Simulation summary

Si2N2O (disilicon dinitride oxide), silicon recoil atom, sinoite structure, axes c < b < a, bonded to 3 N and 1 O, 200-atom cell at 0 K, recoil about 3° off [-100] and 15° from pointing at a bonded neighbour, passing 0.2 Å from the Si atom 3.1 Å ahead | r2SCAN molecular dynamics (remark: this method missed its lab check in oxides; from the kinematics of one head-on collision with a free atom) | minimum hydrogen ion kinetic energy to reach the recoil threshold for any stable defect 194 eV | minimum helium ion kinetic energy to reach the recoil threshold for any stable defect 59.5 eV | minimum boron ion kinetic energy to reach the recoil threshold for any stable defect 32.4 eV | minimum fluorine ion kinetic energy to reach the recoil threshold for any stable defect 27.0 eV | minimum argon ion kinetic energy to reach the recoil threshold for any stable defect 26.8 eV | minimum arsenic ion kinetic energy to reach the recoil threshold for any stable defect 32.8 eV